| formula | space group | case | method | remark | result |
|---|---|---|---|---|---|
| ReSi | P-6m2 | (20-21) surface | DFT-r2SCAN | - | surface formation energy 2.67 J/m2 |
| Ba$_{3}$SiO | Pnma | - | r2SCAN+rVV10 | - | formation enthalpy -1.45 eV per atom |
| Cu$_{2}$AuVSe$_{4}$ | P-42c | - | DFT-r2SCAN | - | shear modulus μ 20 GPa; modulus of elasticity 51 GPa |
| Na3TaNb2O6 | P63/mmc | (0001) surface | DFT-r2SCAN | may be polar | surface formation energy 1.08 J/m2 |